Computed values

crystal  space group  system  method  remark  result
CaCoOS  No. 36  +3% shear, axes [010] and [100]  DFT-HSE06  -  computed bandgap energy 3.2 eV
ZrWTi₂Si₄  No. 6  -  DFT-r2SCAN  -  N(E) within ~0.2 eV of EF 0.507 states/eV per atom
Hf₃TiPd₂  No. 99  -2.4% (001) biaxial strain  TM  -  mean atomic volume 18 Å3/atom
BaAu2P4  Fddd  -1% biaxial strain in the (010) plane  GW (G₀W₀@PBE)  doubtful: the k-points may have missed a band edge, or a crossing of bands  computed bandgap energy 0.6 eV